a-InGaZnO4, In atom (bonded to 6 O; 3.71 Å from the defect) at an O vacancy holding one H (charge +1; as H on metal; the missing O was bonded to 3 In and 1 Ga; nearest metals Ga at 1.9 Å, In at 2.2 Å, In at 2.4 Å, In at 2.6 Å and Ga at 3.6 Å) by r²SCAN (remark: not checked against measurements; a learned potential made the glass; without the cell's charged background, about 0.2 eV higher per unit of positive charge; with the core hole its sign may differ) -> initial-state In 1s core-level shift (CLS) from the mean In binding energy in the defect-free film -0.05 eV, initial-state contribution to the In 1s binding energy shift, referenced to the same atom with no defect present 0.03 eV